## tetragonal NbCr4Mo5 in P4/mmm, tetragonal
GAM results
electronic density of states near the Fermi level (within about 0.2 eV): 0.708 states/eV per atom

## tetragonal Ni5SnS2 in I4/mmm, tetragonal
N12 results
electronic density of states near the Fermi level (within about 0.2 eV): 0.679 states/eV per atom

## orthorhombic TaIr2 in Cmmm, orthorhombic, -3% uniaxial strain along [100]
vdW-DF2 results
electronic density of states near the Fermi level (within about 0.2 eV): 0.520 states/eV per atom

## tetragonal ZrNbSi2Bi2 in P4mm, tetragonal, +1.2% uniaxial strain along [001]
GGA-PBEsol results
remark: doubtful
electronic density of states near the Fermi level (within about 0.2 eV): 0.290 states/eV per atom

## monoclinic Pt2AgAuGa4 in Pm, monoclinic
LDA results
electronic density of states near the Fermi level (within about 0.2 eV): 0.271 states/eV per atom

## rhombohedral Na2Hg2CaBi2 in R-3m, rhombohedral
optB88-vdW results
electronic density of states near the Fermi level (within about 0.2 eV): 0.359 states/eV per atom

## tetragonal Ti5Rh4Pt in P4/mmm, tetragonal
TM results
electronic density of states near the Fermi level (within about 0.2 eV): 1.125 states/eV per atom

## monoclinic Ni3Bi2Te2 in C2/m, monoclinic
WC results
remark: doubtful: the average over energy may be far from the value at the Fermi level itself, and can even change the other way
electronic density of states near the Fermi level (within about 0.2 eV): 0.619 states/eV per atom

## HfMoFe in Imma
optPBE-vdW results
electronic density of states near the Fermi level (within about 0.2 eV): 0.929 states/eV per atom

## hexagonal In2Bi3Sb in P-6m2, hexagonal
GGA-PBEsol results
remark: doubtful: the k-mesh, or the interpolation on it, may be too coarse
electronic density of states near the Fermi level (within about 0.2 eV): 0.557 states/eV per atom

## hexagonal TiRuAs in P-62m, hexagonal, on the lattice of TiFeAs
HSE results
electronic density of states near the Fermi level (within about 0.2 eV): 0.408 states/eV per atom

## Mg5Au3 in Cmmm
LAK results
electronic density of states near the Fermi level (within about 0.2 eV): 0.265 states/eV per atom

## tetragonal WFe3Ni4 in I4/mmm, tetragonal, at 8 GPa
GGA-PBEsol results
electronic density of states near the Fermi level (within about 0.2 eV): 0.994 states/eV per atom
degree of spin polarisation around EF: -23.54 %
maximum spin magnetic moment on a single atom: 2.411 Bohr magnetons

## tetragonal YbScRh2Te2 in P-4m2, tetragonal
r²SCAN results
electronic density of states near the Fermi level (within about 0.2 eV): 0.540 states/eV per atom

## tetragonal Nb3Si2 in P4/mbm, tetragonal
AM05 results
remark: doubtful: the average over energy may be far from the value at the Fermi level itself, and can even change the other way
electronic density of states near the Fermi level (within about 0.2 eV): 0.701 states/eV per atom

## WMoRuCu in Pmm2, at 5 GPa
r²SCAN results
electronic density of states near the Fermi level (within about 0.2 eV): 0.696 states/eV per atom
avg. Fermi velocity vF: 4.237 10⁵ m/s

## rhombohedral MgIrZn2O6 in R3, rhombohedral, at 5 GPa
LDA results
electronic density of states near the Fermi level (within about 0.2 eV): 0.606 states/eV per atom

## Ag8Li in P-3m1, -1.5% uniaxial strain along [0001]
r²SCAN results
electronic density of states near the Fermi level (within about 0.2 eV): 0.264 states/eV per atom
E(ε) − E(0): 1.554 meV per atom
uniaxial stress (+ tensile, − compressive): -1.827 GPa

## V3Co4Si in Pmmm
r²SCAN results
electronic density of states near the Fermi level (within about 0.2 eV): 0.572 states/eV per atom
degree of spin polarisation around EF: 88.20 %
maximum spin magnetic moment on a single atom: 1.478 Bohr magnetons

## orthorhombic AlZrSc5Sn in Amm2, orthorhombic
HSE results
electronic density of states near the Fermi level (within about 0.2 eV): 1.016 states/eV per atom

## tetragonal RhCu3Al4 in P4/mmm, tetragonal
rMS-RPBEl results
electronic density of states near the Fermi level (within about 0.2 eV): 0.332 states/eV per atom

## trigonal Co2Al2Sn in P-3m1, trigonal, on the lattice of Co2Al2Ge
HSE results
electronic density of states near the Fermi level (within about 0.2 eV): 0.365 states/eV per atom

## tetragonal Lu5Se4P in I4/mmm, tetragonal
SOGGA11 results
electronic density of states near the Fermi level (within about 0.2 eV): 0.399 states/eV per atom

## Au3Cu in Pmmn
HSE results
electronic density of states near the Fermi level (within about 0.2 eV): 0.237 states/eV per atom

## cubic HgI in F-43m, cubic, at 0.5 GPa
LDA results
electronic density of states near the Fermi level (within about 0.2 eV): 0.769 states/eV per atom
avg. Fermi velocity vF: 3.842 10⁵ m/s

## AlB2 in P6/mmm
WC results
electronic density of states near the Fermi level (within about 0.2 eV): 0.124 states/eV per atom

## cubic TiAgCuAl in F-43m, cubic
SCAN results
electronic density of states near the Fermi level (within about 0.2 eV): 0.438 states/eV per atom
avg. Fermi velocity vF: 4.907 10⁵ m/s

## tetragonal InZrN2 in P4/mmm, tetragonal
rMS-RPBEl results
electronic density of states near the Fermi level (within about 0.2 eV): 0.280 states/eV per atom
avg. Fermi velocity vF: 8.037 10⁵ m/s

## orthorhombic Pd2AlPb3 in Fmm2, orthorhombic, on the lattice of Pd2InPb3
optPBE-vdW results
electronic density of states near the Fermi level (within about 0.2 eV): 0.456 states/eV per atom

## monoclinic LaYFe2CSi2 in Cm, monoclinic, -2.4% uniaxial strain along [010]
HSE results
electronic density of states near the Fermi level (within about 0.2 eV): 0.249 states/eV per atom
E(ε) − E(0): 6.553 meV per atom
uniaxial stress (+ tensile, − compressive): -5.265 GPa

## LuAuSi in P-6m2
MS0 results
electronic density of states near the Fermi level (within about 0.2 eV): 0.204 states/eV per atom

## Lu3SiN in Cmcm
r²SCAN results
electronic density of states near the Fermi level (within about 0.2 eV): 0.690 states/eV per atom